DFT results

Au1 Cu2 Hf3 [P4/mmm, tetragonal] by SevenNet-l3i5 (machine-learned potential) (remark: without LO-TO splitting) → ω_max(Γ) 133 cm^-1
Ni5Cd [P4/mmm] by MS2 → computed E_g 0.0 eV
Ra1 Se3 Sr2 [P-3m1, trigonal] by PET-MAD-S 1.6 (machine-learned potential) → formation energy per atom -2.3 eV per atom
Cd2 Ru1 Zr3 [P4/mmm, tetragonal], on the lattice of Ti3RuCd2 by PET-OMat-S (machine-learned potential) (remark: without LO-TO splitting) → ω_max(Γ) 253 cm^-1
GaAl4Sb3As2 [R3m] by DFT (r2SCAN) → lowest Γ-point phonon frequency excluding acoustic modes (imaginary reported as negative) 40.74 cm^-1
Al1 B3 N4 [P-4m2, tetragonal], +3.6% biaxial strain in the (001) plane by GFN1-xTB (tight binding) → atomic volume 8 Å3/atom
TiMo3Se2Te6 [P3m1], -1% uniaxial strain along [1-100] by mBEEF → DOS within ~0.4 eV of E_F 0.251 states/eV per atom
Au1 Cu1 Y2 [Fm-3m, cubic] by hybrid DFT (HSE06) → formation energy per atom -0.6 eV per atom
Cl1 Cs1 F6 [R-3, rhombohedral], +0.8% biaxial strain in the (0001) plane by DFT (PBEsol) → lowest Γ-point phonon frequency excluding acoustic modes (imaginary reported as negative) 35.10 cm^-1, direction-averaged optical dielectric constant 2.400, directionally averaged long-wavelength refractive index 1.549, birefringence (n_e − n_o) 0.025
Zn1 Zr5 [P-62m, hexagonal] by optB86b-vdW → DOS within ~0.2 eV of E_F 0.987 states/eV per atom
Nb2 Rh1 Ta1 [P4/mmm, tetragonal] by DFT (PBEsol) → direction-averaged ρλ 8.303 10⁻¹⁶ Ω m², bulk resistivity × MFP, basal plane 7.656 10⁻¹⁶ Ω m², ρλ along the c-axis 9.991 10⁻¹⁶ Ω m², ν_VRH 0.392
Pb1 Te3 Zn2 [Imm2, orthorhombic] by hybrid DFT (HSE06) (remark: without LO-TO splitting) → ω_max(Γ) 173 cm^-1
Au3In [Pm-3m] by r2SCAN+SOC → DOS within ~0.2 eV of E_F 0.296 states/eV per atom, average Fermi velocity 12.53 10⁵ m/s
Al1 Fe1 O2 Sr6 [Fm-3m, cubic], -1.5% uniaxial strain along [111] by PBEsol+SOC → DOS within ~0.2 eV of E_F 1.089 states/eV per atom, maximum spin magnetic moment on a single atom 2.723 μB, largest absolute orbital contribution to an atom's magnetic moment 0.184 μB
Cd1 Hg1 Te4 Zn2 [Cm, monoclinic], +1% uniaxial strain along [100] by hybrid DFT (HSE06) → cell parameter a 15.02 angstrom, lattice parameter b 4.476 angstrom, lattice constant c 7.775 angstrom, density 6.157 g/cm^3, average nearest-neighbor distance 2.711 angstrom, minimum first-shell coordination distance d_min of Cd 2.819 angstrom
Al2 B3 N5 [Imm2, orthorhombic], at 9 GPa by DFT (r2SCAN) → longest N bond length in the first coordination shell 1.646 angstrom, volumetric strain -2.867 %